Calculated properties

When a Sb atom occupying an As lattice site in As₂BiSr₅ (space group Fmmm) (1 in 8) is calculated with HSE06, the ΔE_sub is 0.44 eV.
When the (010) surface of NaNiO2 (space group Pmmn) (9.0 Å film) is calculated with r2SCAN, the calculated E_gap is 0.26 eV.
We ran rev-vdW-DF2 on a (110)-oriented surface of NTiW (space group I4₁md) (7.4 Å film) and found that its calculated E_gap is 0.00 eV.
When a Cs atom occupying a K lattice site in F₅FeH₂K₂O (space group C2/c) (1 in 8) is calculated with WC (remark: doubtful: it includes the strain energy of another functional's geometry), the ΔE_sub is 0.10 eV.
When a neutral Bi self-interstitial in BiInSe₂ (space group R3m) (28-atom cell, from the pure elements) is calculated with r2SCAN, the energy of formation is 1.18 eV.
We ran rev-vdW-DF2 on a sheet of Nb₂PdS₃Se₃ (space group Cm) (2 layers) (remark: doubtful) and found that its WF is 5.37 eV.
When Al₂Cu₃GaSe₆ (space group C2) is calculated with LDA, the calculated widest band gap in the vicinity of the Fermi level is 0.765 eV and the calculated energy separation between the highest filled and lowest empty states is 0.765 eV.
When AgF₁₁FeZr₂ (space group C2/m) is calculated with r2SCAN, the lattice parameter along the a axis is 9.302 Å, the lattice parameter b is 6.897 Å and the unit cell dimension c is 7.805 Å.
When neutral antisite Al on the Fe sublattice in Al₃Fe₂ (space group I4/mmm) (25-atom cell, Fe-rich) is calculated with r2SCAN, the energy of formation is 0.69 eV.
When a Si atom occupying a C lattice site in AgC₂Cs (space group P4₂/mmc) (1 in 16) is calculated with HSE06 (remark: doubtful: it includes the strain energy of another functional's geometry), the ΔE_sub is 2.04 eV.
We ran WC on a (101̄1)-oriented surface of Br₃InSn (space group R3̄) (12.8 Å film) and found that its E_vac − E_CBM is 3.34 eV.
We ran r2SCAN on BaMnO₆SrZr (space group F4̄3m) (remark: not the ground state; doubtful) and found that its orientationally averaged effective hole mass (harmonic average) is 1.221 m_e.
When the (11-20) surface of CuSnSb (space group P3m1) (10.1 Å film) is calculated with PBEsol, the average DOS within approximately ±0.2 eV of the Fermi level is 0.400 states/eV per atom.
We ran HSEsol on a neutral B vacancy defect in BFe₆Ta₂ (space group Fm3̄m) (36-atom cell) (remark: doubtful) and found that its total magnetization of the cell is 35.86 Bohr magnetons.
When neutral antisite Sb on the Ga sublattice in Al₅As₃GaSb₃ (space group Pm) (48-atom cell, from the pure elements) is calculated with AM05 (remark: doubtful: it includes the strain energy of another functional's geometry), the energy of formation is 1.76 eV.
When Ti2NbGe2 (space group P4/mbm) is calculated with r2SCAN, the lattice parameter along the a axis is 6.817 Å and the unit cell dimension c is 3.476 Å.